Calculated properties

Compound; Symmetry; Case; Method; Result; lab value
Li₂Au₂Si; C2/m, monoclinic; -; derived from the RPA on formation and cohesion (on PBEsol's orbitals); E_form(RPA) normalised by the number of Li atoms -0.95 eV; -
YMnB4; Cmmm; -; r²SCAN; formation energy -0.65 eV atom⁻¹; -
NiRu₂B₂; P4/mbm, tetragonal; -; r²SCAN; "D_calc 9.74 g cm⁻³; energy relative to competing phases 81 meV per atom; cohesive energy of the solid 6.15 eV atom⁻¹; N(EF) 0.61 per eV per atom"; -
Co₅O₈; R-3m, rhombohedral; -; r2SCAN+U; total magnetic moment per atom 0.00 μB per atom; -
Sn2IF3; Cmcm; -; HSE06; total magnetic moment per atom 0.00 μB per atom; -
Au2SbS2; C2/m; -; r2SCAN+rVV10; formation energy -0.14 eV atom⁻¹; -
CaBe₂F₆; P2, monoclinic; -; HSE06; total magnetic moment per atom 0.00 μB per atom; -
ZnNiCo3O8; R3m; element: Li; r2SCAN+U; "average binding energy Eb of Li in the voids of the host lattice 4.99 eV atom⁻¹; average Li insertion potential vs. Li metal 4.99 V; volume increase of the Li-filled structure relative to the unfilled host 0.6 %; energy above the convex hull of competing phases when fully loaded with lithium 4 meV per atom; mean potential for lithium intercalation 4.99 V"; -
B2 MgAg; -; -; r²SCAN; "shear modulus μ 32 GPa; Young modulus 84 GPa"; -
karelianite (V₂O₃); -; -; r²SCAN; "max. atomic moment 1.37 μ_B; saturation magnetic polarisation Js 0.00 T; absolute DOS spin polarization at EF 0.0 %"; ordered moment 1.2 μB (for V)
Mn₂NH₂; C2/m, monoclinic; -; r²SCAN; "max. atomic moment 3.13 μ_B; saturation magnetic polarisation Js 0.00 T; absolute DOS spin polarization at EF 0.0 %; energy change from FM to the most stable non-FM ordering -140.4 meV per magnetic atom"; -
Cs₂Sc₂Sn₃O₁₀; C2/m, monoclinic; spin-restricted; r²SCAN; "shear modulus μ 44 GPa; Young modulus 116 GPa"; -
SrCm₂HfO₆; P2₁/c, monoclinic; -; HSE06; theoretical minimum vertical gap between the valence and conduction bands 5.22 eV; -
KAg₃ZrTe₄; P-43m, cubic; -; r2SCAN+rVV10; total magnetic moment per atom 0.00 μB per atom; -
Cs2MgGeF6; Fm-3m; -; r2SCAN+rVV10; formation energy -3.02 eV atom⁻¹; -
half-Heusler TaFeSb; F-43m; -; r2SCAN+rVV10; total magnetic moment per atom 0.00 μB per atom; -
U₄CN₃; Pm-3m, cubic; -; r²SCAN; "reaction exothermicity with solid iron 0.00 eV atom⁻¹; weight gain in the first step of iron uptake 0.0 %"; -
Li2MnTeSe; R3m; -; HSE06; theoretical minimum vertical gap between the valence and conduction bands 2.79 eV; -
ZrNi₂Cu; Pmmn, orthorhombic; -; r²SCAN; formation energy -0.32 eV atom⁻¹; -
Ce3Sb; Pm-3m; -; GGA-PBE; "D_calc 8.32 g cm⁻³; energy relative to competing phases -7 meV per atom; cohesive energy of the solid 4.52 eV atom⁻¹; N(EF) 2.45 per eV per atom"; -
ZnCoF₅; C2/c, monoclinic; -; r2SCAN+U; V/N 12.1 A^3/atom; -
FeSi₄P₄; P1, triclinic; -; r²SCAN; formation energy -0.27 eV atom⁻¹; -
Li₅Fe₆P₆; Cmm2, orthorhombic; -; GGA-PBEsol; V/N 13.6 A^3/atom; -
NaTl2YF6; Fm-3m; -; GGA-PBE; V/N 18.2 A^3/atom; -